PBEsol run on InTaO4 (space group Pnc2), neutral O interstitial, 24-atom cell, from the pure elements finished: formation energy = 1.76 eV
r2SCAN run on tetragonal calcium yttrium arsenide CaY2As2 (space group #127), (100) face, 3.9 Å film finished: vacuum work function = 3.19 eV
HSE06 run on monoclinic hafnium ruthenium silicide Hf2RuSi2 (space group #12), Co incorporated on the Ru sublattice, 1 in 6 finished: ΔE_sub = 1.17 eV
r2SCAN run on trigonal ordered Ge1.75Si0.25C (space group #156), neutral Ge-on-C antisite defect (site 1 of 4), 36-atom cell finished: N(E) within ~0.4 eV of EF = 0.164 states/eV per atom
optB88-vdW run on monoclinic Ta-Ru compound TaRu (space group #15) finished: N(E) within ~0.4 eV of EF = 0.766 states/eV per atom
HISS run on tetragonal MgCdGe2P4 (space group #82), Ag incorporated on the Cd sublattice, 1 in 5 (remark: doubtful: the moment doesn't fit the electron count, so bands are partly filled on this k-mesh) finished: calculated max. energy gap near EF = 1.546 eV, calculated HOMO-LUMO energy gap ΔEHL = 0.000 eV, net spin magnetisation per cell = 0.751 μ_B, highest spin moment of any atom = 0.114 μ_B
HSEsol run on tetragonal AcZnAsO (space group #129), (100) face, 6.2 Å film finished: calculated bandgap = 1.15 eV
r2SCAN run on Ti2Ag (space group I4/mmm), Si substituting for Ag, 1 in 9 finished: ΔE_sub = -0.57 eV
PBEsol+D3 run on monoclinic copper mercury indium selenide CuHg2InSe4 (space group #8), (010) face, 4.2 Å film finished: calculated bandgap = 1.42 eV
r²SCAN+rVV10 run on monoclinic palladium fluoride PdF5 (space group #15), neutral F vacancy (site 3 of 3), 36-atom cell, Pd-rich finished: formation energy = -0.11 eV
HSE06 run on monoclinic ordered GaP0.5As0.5 (space group #11) finished: a-axis length = 6.818 angstrom, lattice constant b = 3.937 angstrom, lattice constant c = 6.906 angstrom, D_calc = 4.653 g cm⁻³, avg. NN distance rNN = 2.355 angstrom, conventional unit cell angle β = 109.2 °
PBEsol run on tetragonal V-Cr compound VCr8 (space group #139), (110) face, 12.0 Å film finished: vacuum work function = 4.90 eV
r²SCAN+D3(BJ) run on tetragonal ZrOTe (space group #129), sheet, 1 layer finished: average electron effective mass = 1.27 m_0
r2SCAN run on hexagonal magnesium yttrium copper silicide Mg3Y3CuSi2 (space group #189), neutral Mg-on-Si antisite defect, 27-atom cell finished: N(E) within ~0.4 eV of EF = 0.407 states/eV per atom
SevenNet-0 (machine-learned potential) run on tetragonal Co-Ni-Cu compound CoNi6Cu (space group #123), neutral Cu-on-Ni antisite defect (next to 4 Co and 8 Ni), 32-atom cell, from the pure elements finished: formation energy = 0.08 eV
r2SCAN run on monoclinic Pt-Ni-Ga compound Pt2Ni8Ga (space group #12), (110) face, 3.5 Å film finished: E_surf = 2.34 J m⁻²
r²SCAN+SOC run on Ti5Hf2C2N5 (space group P-1), neutral N vacancy (next to 6 Ti), 28-atom cell, from the pure elements (remark: doubtful: it includes the strain energy of another functional's geometry) finished: formation energy = 3.25 eV
r2SCAN run on modified-fluorite ruthenium(IV) oxide finished: N(E) within ~0.4 eV of EF = 0.510 states/eV per atom
r2SCAN run on MgScNO (space group P4/mmm) finished: a-axis length = 3.115 angstrom, lattice constant c = 4.370 angstrom
PET-OMAD-S (machine-learned potential) run on monoclinic sodium gold selenide NaAuSe2 (space group #14), (010) face, 4.2 Å film finished: E_surf = 0.36 J m⁻²
LDA run on rhombohedral manganese titanium chromium telluride Mn2TiCrTe6 (space group #146) finished: N(E) within ~0.4 eV of EF = 0.604 states/eV per atom, spin polarization P close to the Fermi level = 13.45 %, highest spin moment of any atom = 4.188 μ_B
HSE06 run on GaAlS3 (space group Pnma), neutral Li interstitial, 40-atom cell, from the pure elements (remark: doubtful: it includes the strain energy of another functional's geometry) finished: formation energy = -0.02 eV
HSE06 run on cubic magnesium gold nitride Mg3AuN (space group #221), Se incorporated on the N sublattice, 1 in 8 finished: N(E) within ~0.4 eV of EF = 0.272 states/eV per atom
PET-OMat-S (machine-learned potential) run on hexagonal cesium lutetium telluride CsLuTe2 (space group #194) finished: atomic volume = 38.8 A^3/atom